{"formula": "low quartz (silicon dioxide)", "case": "nearest-neighbor H_i–N_O pair, charge -1, spin 1/2, about C1 symmetry, nucleus: O with 2 Si at 1.60 to 1.68 Å, 2.73 Å from the atom with the most spin", "xc": "HSE06", "remark": "this charge is never the stable one", "¹⁷O A_iso [MHz]": -124, "¹⁷O axial hyperfine parameter b with A∥ = a + 2b [MHz]": -12.5, "¹⁷O NQCC [MHz]": -4.98, "asymmetry parameter η": 0.48, "atomic spin population (Voronoi partitioning) [electrons]": 0.094, "atomic s spin population ρs (PAW sphere) [electrons]": 0.013}
{"formula": "monoclinic hafnium dioxide", "case": "nearest-neighbor V_O–Si_Hf pair, charge -1, spin 1/2, on the O site with 3 Hf at a mean 2.08 Å, about C1 symmetry, nucleus: O with 1 Si at 1.74 Å and 2 Hf at 2.09 to 2.13 Å, 1.74 Å from the atom with the most spin", "xc": "DD-PBE0 on HSE06 geometries", "¹⁷O A_iso [MHz]": -7.13, "¹⁷O axial hyperfine parameter b with A∥ = a + 2b [MHz]": -2.68, "atomic spin population (Voronoi partitioning) [electrons]": 0.030}
{"formula": "sapphire (aluminium oxide)", "case": "nearest-neighbor V_Al–F_O pair, charge -1, spin 1/2, about C1 symmetry, nucleus: O with 4 Al at 1.86 to 2.08 Å, 2.3 Å from the atom with the most spin", "xc": "r2SCAN on HSE06 geometries", "remark": "in a test radical the isotropic part was over 25% off the all-electron value", "¹⁷O A_iso [MHz]": -34.5, "¹⁷O axial hyperfine parameter b with A∥ = a + 2b [MHz]": -22.2}
{"formula": "monoclinic ZrO2", "sg": "P21/c", "case": "interstitial O next to interstitial O, charge +1, spin 1/2, about C1 symmetry, nucleus: O with 3 Zr at 2.07 to 2.15 Å and 1 O at 2.24 Å, 2.24 Å from the atom with the most spin", "xc": "HSE06", "¹⁷O A_iso [MHz]": -28.0, "¹⁷O axial hyperfine parameter b with A∥ = a + 2b [MHz]": -26.2, "¹⁷O NQCC [MHz]": -1.43, "asymmetry parameter η": 0.75, "atomic spin population (Voronoi partitioning) [electrons]": 0.153, "atomic s spin population ρs (PAW sphere) [electrons]": 0.004}